First-principles data

With PBEsol ΔSCF on r²SCAN+rVV10 geometries, we obtain for a surface Zr atom (bonded to 4 O and 2 F; 1.1 Å below the surface's top heavy atom; one of 4 alike) of ZrO2(001) (monoclinic, fluorinated, bridging F: 7.5 nm⁻²) (remark: its lab check passed, but had no case like this; its calibration, in a metal, may not carry over; less sure for a transition metal in a compound) a core-level Zr 3d5/2 binding energy (from the vacuum level, calibrated to one measured line) of 187.56 eV.